Simulation summary

[DFT-r2SCAN] ZrTiN2 (P4/mmm), +2.25% biaxial strain in the (100) plane: mean atomic volume = 11.3 Å³/atom
[DFT-PBEsol] In2GaAlO6 (P-6m2), +0.5% biaxial strain in the (0001) plane: relative change in the (0001) interplanar spacing = -0.458 %